{"formula": "Y2HoCs3Se6", "sg": "C2/m", "xc": "PET-OMat-S+D3(BJ) (machine-learned potential)", "energy of formation [eV/atom]": -1.77}